At the ωB97M-V//ωB97X-D3(BJ) level, the gas-phase dissociative ionization e⁻ + Mg(OH)(Me-amd) → Mg(Me-amd) + OH⁺ + 2 e⁻ (Me-amd: N,N'-dimethylacetamidinato) (remark: not checked against measurements) shows a thermochemical threshold energy at 0 K of 17.94 eV. According to PBE0-D3(BJ)//ωB97X-D3(BJ), the prereaction complex for the ligand exchange Nb(CH₃)₃F₂(g) + Al(CH₃)₃(g) → Nb(CH₃)₄F(g) + Al(CH₃)₂F(g) (S = 0) (remark: not checked against measurements) has an enthalpy at 298 K relative to the separated reactants of -57.2 kJ/mol. According to RPBE on rescaled rev-vdW-DF2 geometries, one substitutional Sn at a first-layer Si site on Si/Ti-terminated TiSi₂(131) (C54 structure) (lattice constants ordered a < b < c) (remark: the same calculation in rev-vdW-DF2 missed its lab check on pure metals) has a substitution energy (Sn taken from solid α-Sn, Si returned to solid Si) of -0.02 eV and a segregation energy (from the like site 4.6 Å deep, negative if this site is favored) of -1.45 eV. At the r²SCAN level, an O atom (bonded to 1 In and 3 Zn; 3.54 Å from the defect) at interstitial H (charge +1; as a hydroxyl; nearest metals Ga at 2.3 Å, Zn at 2.3 Å, Zn at 2.7 Å, Ga at 2.8 Å and In at 3.0 Å) in low-density amorphous InGaZnO₄ (5.53 g/cm³) (remark: not checked against measurements; a learned potential made the glass; without the cell's charged background, about 0.2 eV higher per unit of positive charge; with the core hole its sign may differ) shows an initial-state O 1s binding-energy shift (relative to its element's mean in the defect-free film) of 0.52 eV and an initial-state O 1s binding-energy shift (relative to the same atom without the defect) of 0.40 eV. According to HSE06, a defect pair of a germanium-on-aluminum substitution and a lanthanum-on-aluminum substitution (Ge_Al–La_Al) in alpha-Al₂O₃ (space group R3̄c) (charge +2, spin 1/2, about C1 symmetry, nucleus: Al with 6 O at 1.78 to 2.03 Å, 1.99 Å from the atom with the most spin) (remark: the isotropic part lacks core polarization) has a principal ²⁷Al hyperfine value (smallest in size) of -11.7 MHz, a principal ²⁷Al hyperfine value (middle in size) of -13.2 MHz and a principal ²⁷Al hyperfine value (largest in size) of -14.1 MHz. According to LAK on r²SCAN geometries, an O atom (bonded to 3 In and 1 Zn at 2.07 to 2.21 Å) in amorphous phase of In-Ga-Zn-O with 3:1:1 cation stoichiometry (quenched sample no. 7, free of defects) (remark: such values missed their lab check; a learned potential made the glass) has a quadrupole coupling C_Q of ¹⁷O of -3.10 MHz. At the HISS level, an O vacancy in amorphous In-Ti oxide (In:Ti = 5:1) (mean over sites, Fermi level at the conduction band minimum, against ½O2) (remark: a learned potential made the glass; not checked against measurements; single trapped electrons weren't searched, and may be lower in hybrids) shows a formation energy (charge +2) of 3.70 eV. At the LAK ΔSCF on r²SCAN geometries level, an In atom (neighbours O at 2.06, 2.19, 2.22, 2.24 and 2.25 Å; H at 1.84 Å; nearest metal In at 3.02 Å; 1.84 Å from the defect) at an O vacancy holding two H (charge 0; as two H on metals; the missing O was bonded to 2 In and 2 Zn; nearest metals Zn at 1.9 Å, In at 2.4 Å, Zn at 2.6 Å, In at 2.8 Å and Zn at 3.0 Å) in amorphous In-Zn mixed oxide with a molar In-to-Zn ratio of 1:2 (remark: not checked against measurements; a learned potential made the glass) shows a core-level In 3d binding-energy shift (relative to its element's mean in the defect-free film) of -0.44 eV.